Simulation summary

Compound, Symmetry, Theory, Computed E_gap [eV]
Cl5CoKMg, #15, r2SCAN+U+rVV10, 3.77
HfIr4Y3, #123, DFT-r2SCAN, 0.00
C2H2K2N8O5, #52, DFT-HSE06, 2.50
Ba2YCrO6, Fm-3m, DFT-HSE06, 1.85
Fr2RbAlCl6, Fm-3m, r2SCAN+rVV10, 5.36
Au6Sn2Sr, #123, DFT-r2SCAN, 0.00
Te3Y5, #193, r2SCAN+rVV10, 0.00
BiMnO4, I41md, DFT-HSE06, 0.00